First-principles data

reaction Mo(CH2CHCH2)Cp(CO)2* + H* → MoCp(CO)2* + CH3CHCH2* on Mo(111) / optB88-vdW//rev-vdW-DF2 (remark: the same calculation in rev-vdW-DF2 missed its lab check; the path may rise further; only an estimate, as no saddle converged) / activation barrier with respect to the separately adsorbed reactants 0.87 eV
cyclo[CCH(O)CH2CHCHCH](ads) + O(ads) → cyclo[CCH(O)CHCHCHCH](ads) + OH(ads) on Ru(10-11) / optB88-vdW//rev-vdW-DF2 (remark: the same calculation in rev-vdW-DF2 missed its lab check; a much lower path may exist) / activation barrier with respect to the separately adsorbed reactants 1.63 eV
elementary step CCHCH2CCCH2CHC* + O* → CCHCH2CCCHCHC* + OH* on Rh(211) / r²SCAN+rVV10//rev-vdW-DF2 (remark: the same calculation in rev-vdW-DF2 missed its lab check; the slab's lower magnetic state isn't used) / activation barrier with respect to the separately adsorbed reactants 0.96 eV
the reaction H2* + O* → OH* + H* on W(110) / RPBE//rev-vdW-DF2 / activation barrier with respect to the separately adsorbed reactants 1.07 eV
elementary step Ta(CH3)3Cl2* + AlH(CH3)2* → Ta(CH3)3Cl* + AlH(CH3)2Cl* on Al-terminated Al3Ta(110) / optB88-vdW//rev-vdW-DF2 (remark: the same calculation in rev-vdW-DF2 missed its lab check; an adsorbed state has a lower form, perhaps behind a barrier; DFT didn't follow the whole path) / activation barrier with respect to the separately adsorbed reactants 0.52 eV
elementary step CH3N(C)CH2C(CH2)O* + O* → CH3N(C)CH2C(CH)O* + OH* on Ni(111) / r²SCAN+rVV10//rev-vdW-DF2 (remark: the same calculation in rev-vdW-DF2 missed its lab check) / activation barrier with respect to the separately adsorbed reactants 1.14 eV
Al(N(CH3)2)2* + NiCl2* → Al(N(CH3)2)2Cl* + NiCl* on the Al/Ni-terminated NiAl(110) surface / RPBE//rev-vdW-DF2 (remark: a lower minimum lies just before the saddle; the top lies below the separated reactants or products) / activation barrier with respect to the separately adsorbed reactants -0.16 eV
the reaction HCOOH* + Cl* → HCOO* + HCl* on Ir(111) / rev-vdW-DF2 (remark: this method missed its lab check; the top lies below the separated reactants or products) / activation barrier with respect to the separately adsorbed reactants 0.35 eV
reaction of adsorbed TiI4 with adsorbed AlCl2 to give adsorbed AlCl2I and adsorbed TiI3 on Al-terminated γ-TiAl(110) / optB88-vdW//rev-vdW-DF2 (remark: the same calculation in rev-vdW-DF2 missed its lab check; an adsorbed state has a lower form, perhaps behind a barrier; DFT didn't follow the whole path) / activation barrier with respect to the separately adsorbed reactants 0.09 eV